First-principles data

At the MACE-MPA-0 (machine-learned potential) level, Mn2Al (I4/mmm) (+0.5% (110) biaxial strain) shows an energy relative to the unstrained cell of 0.553 meV/atom and a mean in-plane stress, positive in tension of 1.450 GPa.
According to PET-OMat-S (machine-learned potential), Y4SeO2 (R-3m) (+1% biaxial strain in the (11-20) plane, other dimensions held) has an energy relative to the unstrained cell of 2.379 meV/atom and a mean in-plane stress, positive in tension of 1.837 GPa.
According to EAM (force field), Co2AgNi5 (P2) (+0.75% biaxial strain in the (001) plane) has an energy relative to the unstrained cell of 1.119 meV/atom and a mean in-plane stress, positive in tension of 1.950 GPa.
At the r2SCAN level, Ge7Si (P-4m2) (-1.6% (001) biaxial strain) shows an energy relative to the unstrained cell of 5.754 meV/atom and a mean in-plane stress, positive in tension of -2.355 GPa.
According to PET-OMat-S (machine-learned potential), Nb2WCo4Ag (Pmmm) ([100] axis strained uniaxially by -3%) has an energy relative to the unstrained cell of 4.588 meV/atom and a uniaxial stress, positive in tension of -3.521 GPa.
At the PET-OMat-S (machine-learned potential) level, Sr3SnTe4 (Pmm2) ([001] axis strained uniaxially by +1%) shows an energy relative to the unstrained cell of 0.405 meV/atom and a uniaxial stress, positive in tension of 0.361 GPa.
At the PET-OMat-S (machine-learned potential) level, zinc-blende BN (+1% (111) biaxial strain) shows an energy relative to the unstrained cell of 3.578 meV/atom and a mean in-plane stress, positive in tension of 9.515 GPa.
At the r2SCAN+D3(BJ) level, Ti2I5Br (Amm2) (under biaxial strain of +3% in the (001) plane, other dimensions fixed) (remark: doubtful: two programs disagree under rev-vdW-DF2) shows an energy relative to the unstrained cell of 7.721 meV/atom.
At the MACE-MPA-0 (machine-learned potential) level, Ga4Al2As3Sb3 (P3m1) (+1.5% (0001) biaxial strain) shows an energy relative to the unstrained cell of 4.092 meV/atom and a mean in-plane stress, positive in tension of 1.605 GPa.
At the PET-OMat-S (machine-learned potential) level, TiVN2 (R-3m) (-0.75% biaxial strain in the (0001) plane) shows an energy relative to the unstrained cell of 1.584 meV/atom and a mean in-plane stress, positive in tension of -3.643 GPa.
According to PET-OMat-S (machine-learned potential), MnCo3Al2 (P-3m1) ([0001] axis strained uniaxially by +1.5%) has an energy relative to the unstrained cell of 2.539 meV/atom and a uniaxial stress, positive in tension of 4.604 GPa.
According to MACE-MPA-0 (machine-learned potential), Hf4Pt4Zn3Cd (P-1) (under biaxial strain of +2.4% in the (010) plane, other dimensions fixed) has an energy relative to the unstrained cell of 21.89 meV/atom and a mean in-plane stress, positive in tension of 7.736 GPa.
According to CHGNet 0.3.0 (machine-learned potential), Rh3IrAl4 (P4/mmm) (-1% (110) biaxial strain) has an energy relative to the unstrained cell of 2.084 meV/atom and a mean in-plane stress, positive in tension of -2.499 GPa.
At the r2SCAN level, Sc6S2OSe6 (Imm2) (-3.6% biaxial strain in the (001) plane, other dimensions held) shows an energy relative to the unstrained cell of 12.00 meV/atom and a mean in-plane stress, positive in tension of -1.817 GPa.
At the SevenNet-0 (machine-learned potential) level, AuRh7 (Fm-3m) (-1.2% uniaxial strain along [110]) shows an energy relative to the unstrained cell of 1.254 meV/atom and a uniaxial stress, positive in tension of -2.346 GPa.
According to rev-vdW-DF2, LiO2Br (P42/ncm) (+1.2% biaxial strain in the (001) plane) has an energy relative to the unstrained cell of 0.425 meV/atom and a mean in-plane stress, positive in tension of 0.533 GPa.
At the PET-OMat-S (machine-learned potential) level, Y3TaO7 (Cmcm) (under biaxial strain of -3% in the (010) plane, other dimensions fixed) shows an energy relative to the unstrained cell of 30.26 meV/atom and a mean in-plane stress, positive in tension of -12.86 GPa.
At the PBEsol level, CdIn2SiO6 (R3) (ε = +4.5% along [0001], all other strain components zero) shows an energy relative to the unstrained cell of 15.89 meV/atom and a uniaxial stress, positive in tension of 10.19 GPa.
At the HSE06 level, BaRh3Zn2 (P6/mmm) (-3.6% (0001) biaxial strain) shows an energy relative to the unstrained cell of 30.41 meV/atom and a mean in-plane stress, positive in tension of -8.100 GPa.
At the PET-MAD-S 1.6+D3(BJ) (machine-learned potential) level, AlB4N5 (I-4m2) (-0.5% biaxial strain in the (100) plane) shows an energy relative to the unstrained cell of 0.932 meV/atom and a mean in-plane stress, positive in tension of -4.467 GPa.
At the MACE-MPA-0 (machine-learned potential) level, K2SiAsP (Ima2) ([001] axis strained uniaxially by -0.8%) shows an energy relative to the unstrained cell of 0.183 meV/atom and a uniaxial stress, positive in tension of -0.256 GPa.
At the MACE-MPA-0 (machine-learned potential) level, HfZrPt2Pd4 (P4/mmm) (-0.8% biaxial strain in the (110) plane) shows an energy relative to the unstrained cell of 2.195 meV/atom and a mean in-plane stress, positive in tension of -2.725 GPa.
At the PBEsol level, Sn2Ge2Si3 (R3m) (+1.6% biaxial strain in the (0001) plane, other dimensions held) shows an energy relative to the unstrained cell of 5.575 meV/atom and a mean in-plane stress, positive in tension of 2.348 GPa.
According to MACE-MPA-0 (machine-learned potential), Ag2HgPbS2Te2 (C2) (ε = +2% along [010], all other strain components zero) has an energy relative to the unstrained cell of 1.727 meV/atom and a uniaxial stress, positive in tension of 0.889 GPa.
At the PET-OMat-S (machine-learned potential) level, Ta4VMn5 (P4/mmm) (+2% (001) biaxial strain) shows an energy relative to the unstrained cell of 15.92 meV/atom and a mean in-plane stress, positive in tension of 8.964 GPa.
According to LDA, SrMgSn2Se4 (Cmmm) (under biaxial strain of +3% in the (100) plane, other dimensions fixed) has an energy relative to the unstrained cell of 18.01 meV/atom and a mean in-plane stress, positive in tension of 3.644 GPa.
At the EAM (force field) level, TaNi3 (Pmmn) (-1% uniaxial strain along [100]) shows an energy relative to the unstrained cell of 0.856 meV/atom and a uniaxial stress, positive in tension of -2.260 GPa.
At the r2SCAN+D3(BJ) level, Se (C2221) (ε = +1% along [100], all other strain components zero) (remark: doubtful: it relaxed to a cell whose proportions differ from the given one's by over 8%) shows an energy relative to the unstrained cell of -0.022 meV/atom and a uniaxial stress, positive in tension of 0.381 GPa.
At the PBEsol level, BeO (P42/mnm) (+1% biaxial strain in the (001) plane, other dimensions held) shows an energy relative to the unstrained cell of 1.827 meV/atom and a mean in-plane stress, positive in tension of 4.499 GPa.
At the MACE-MPA-0 (machine-learned potential) level, CdSnAsSb (Cc) (+2% uniaxial strain along [001], other dimensions held) shows an energy relative to the unstrained cell of 2.396 meV/atom and a uniaxial stress, positive in tension of 1.165 GPa.
At the GFN1-xTB (tight binding) level, In5CN4 (I4/m) (+1.5% biaxial strain in the (110) plane) shows an energy relative to the unstrained cell of 4.917 meV/atom and a mean in-plane stress, positive in tension of 3.486 GPa.
At the revTPSS level, Mg6SnSiNF (F-43m) ([111] axis strained uniaxially by -0.8%) shows an energy relative to the unstrained cell of 0.481 meV/atom and a uniaxial stress, positive in tension of -0.885 GPa.